Calculated properties

Formula, Space group, System, Method, Remark, Highest zone-center phonon [cm-1]
ZnMgO2, "P4/mmm, No. 123", "+3% biaxial strain in the (001) plane, other dimensions held", DFT-PBEsol, without LO-TO splitting, 486